Al4Ba3Cu4 [I-43m, cubic] | DFT-r2SCAN | L*: 78 | CIE a*: 3 | b* coordinate in CIELAB colour space: 3 | colour coordinate C* (CIELAB): 4